First-principles data

AgCu3O2 (R-3m, No. 166) by r2SCAN+U -> shear modulus 9 GPa, Young's modulus 25 GPa
ScHf2Ti3CuTe2 (Amm2) by r2SCAN+rVV10 -> shear modulus 65 GPa, Young's modulus 165 GPa